crystal & system & theory & remark & result \\
\hline
interstitial O at the Σ9 (221)[1-10] symmetric tilt grain boundary in fluorite CoSi2 & Γ = 1/1.27 atoms/nm² & r²SCAN & not checked against measurements & lowest segregation energy relative to an interstitial site in bulk CoSi2 (negative = favored) -1.18 eV \\
interstitial H at the coincidence interface of Si-terminated CoSi2(111) with bcc Ta(110) & lowest-energy interstitial configuration, solute areal density 1/(1.22 nm²), 5-to-8 surface-cell match at 24.7° rotation, Ta strained 0.5% and -1.5% to fit & r²SCAN & not checked against measurements; an idealized interface, with no sites tried inside the Ta & interstitial segregation energy with respect to bulk CoSi2 (negative if segregation is exothermic) -1.28 eV \\
interstitial N at the coincidence interface of Si-terminated CoSi2(111) with Ru(0001) & one solute atom per 0.86 nm², matched at 7:13 surface cells, rotated by 5.2°, Ru strained by 2% and 2% & r²SCAN & not checked against measurements; an idealized interface, with no sites tried inside the Ru & lowest segregation energy relative to an interstitial site in bulk CoSi2 (negative = favored) -0.92 eV \\